{"formula": "Li3PO2S2", "sg": "P21/c", "case": "gap: G0W0, wavelength: 237, thickness: 500", "xc": "r²SCAN+rVV10 with independent particles and G0W0's gap, where absorption reaches 1 per μm", "remark": "by direct transitions alone, 0.20 eV above the indirect gap", "photon energy at which absorption reaches 1 per μm [eV]": 6.37}
{"formula": "tetragonal CoNa2H5", "sg": "No. 123", "xc": "r²SCAN with independent particles and r²SCAN's gap, where absorption reaches 1 per μm", "remark": "by direct transitions alone, 0.68 eV above the indirect gap", "photon energy at which absorption reaches 1 per μm [eV]": 1.70}
{"formula": "rhombohedral TaCsF6", "sg": "No. 148", "case": "gap: HSE06, wavelength: 589, thickness: 500", "xc": "r²SCAN with independent particles and HSE06's gap, where absorption reaches 1 per μm", "remark": "by direct transitions alone, 0.06 eV above the indirect gap", "photon energy at which absorption reaches 1 per μm [eV]": 8.74}
{"formula": "monoclinic RbSbO2", "sg": "No. 15", "xc": "r²SCAN with independent particles and HSE06's gap, where absorption reaches 1 per μm", "photon energy at which absorption reaches 1 per μm [eV]": 3.46}
{"formula": "Be8P2Se5", "sg": "P42/nmc", "xc": "r²SCAN+rVV10 with independent particles and HSE06's gap, where absorption reaches 1 per μm", "remark": "1.08 eV above the gap", "photon energy at which absorption reaches 1 per μm [eV]": 2.80}
{"formula": "monoclinic Ge2P2Se6", "sg": "No. 7", "case": "gap: HSE06, wavelength: 589, thickness: 500", "xc": "r²SCAN+rVV10 with independent particles and HSE06's gap, where absorption reaches 1 per μm", "remark": "by direct transitions alone, 0.18 eV above the indirect gap", "photon energy at which absorption reaches 1 per μm [eV]": 2.37}
{"formula": "trigonal Sn4BaLi4Te7", "sg": "No. 164", "case": "gap: HSE06, wavelength: 589, thickness: 30", "xc": "r²SCAN with independent particles and HSE06's gap, where absorption reaches 1 per μm", "photon energy at which absorption reaches 1 per μm [eV]": 1.44}
{"formula": "pyrargyrite (Ag3SbS3)", "xc": "r²SCAN with independent particles and HSE06's gap, where absorption reaches 1 per μm", "remark": "by direct transitions alone, 0.85 eV above the indirect gap", "photon energy at which absorption reaches 1 per μm [eV]": 2.50}